Simulation summary

- orthorhombic MnTiH(112) surface (No. 51): r2SCAN specific surface energy 1.8 J m-2
- tetragonal Be₄As₂S(102) surface (No. 115): r²SCAN+rVV10 specific surface energy 0.7 J m-2
- trigonal Pd₁₂La₂Si₇(3-2-11) surface (No. 147): r2SCAN specific surface energy 1.2 J m-2
- orthorhombic Ta₂BC(111) surface (No. 63): r2SCAN specific surface energy 2.3 J m-2
- MgPdW2O8 (P42/mmc), (101) surface: r2SCAN (remark: may be polar) specific surface energy 0.5 J m-2
- orthorhombic HgNdCsTe₃(011) surface (No. 63): r²SCAN+rVV10 specific surface energy 0.4 J m-2
- tetragonal InMnHf₂(102) surface (No. 123): r2SCAN specific surface energy 1.6 J m-2
- Mo5B3 (I4/mcm), (105) surface: r2SCAN specific surface energy 3.3 J m-2
- tetragonal HgMgTe₂(102) surface (No. 122): r²SCAN+rVV10 specific surface energy 0.4 J m-2
- rhombohedral RuFeMn₂O₆(10-17) surface (No. 146): r²SCAN+U specific surface energy 1.1 J m-2
- rhombohedral PdNi₄Co₃(01-12) surface (No. 166): r2SCAN specific surface energy 2.3 J m-2
- orthorhombic Sn₄Ge(011) surface (No. 74): r2SCAN specific surface energy 0.8 J m-2
- orthorhombic ScMnYS₄(110) surface (No. 74): r2SCAN specific surface energy 0.6 J m-2
- tetragonal MnO(100) surface (No. 136): r²SCAN+U specific surface energy 0.8 J m-2
- trigonal Cr₃Sc₂S₁₂(10-11) surface (No. 150): r2SCAN (remark: perhaps lowered by a distortion) specific surface energy 0.4 J m-2
- monoclinic ZnMn₈Ti₂Hf(100) surface (No. 8): r2SCAN specific surface energy 1.7 J m-2